Computed values

Cl on O's site next to interstitial O in α-Al2O3 (R-3c) (charge 0, spin 1/2, about C1 symmetry, nucleus: O with 3 Al at 1.81 to 1.98 Å and 1 O at 1.86 Å, part of the defect, 1.86 Å from the atom with the most spin) was studied in DD-PBE0 on HSE06 geometries (remark: this charge is never the stable one), where its ¹⁷O Fermi contact term equals -74.9 MHz, its A_dip(¹⁷O) (A∥ = A_iso + 2A_dip) equals -82.7 MHz, its ¹⁷O quadrupolar coupling constant C_Q equals -5.60 MHz and its net spin within the atom's Voronoi cell equals 0.462 electrons.